Formula  Symmetry  Functional  Θ$_{D}$ (elastic) [K]
W$_{2}$TaNbSi$_{2}$  Fmm2, No. 42  PBEsol  411.9